formula; symmetry; system; functional; result
CaIn3; Pm-3m; -; PET-MAD-S 1.6 (machine-learned potential); V/N 25.6 Å^3/atom
BaPdSiGe2; I4mm; +2.25% isotropic strain within the (001) plane; DFT-LDA; calculated band gap 0.00 eV
CsPbH; P21/m; -; r2SCAN meta-GGA; calculated band gap 0.48 eV
Ag7Au; C2/m; keeping the Ag7Cu lattice; r2SCAN meta-GGA; "average nearest-neighbour interatomic distance 2.845 Å; mean bond length between the Au site and its 12 nearest neighbours 2.868 Å"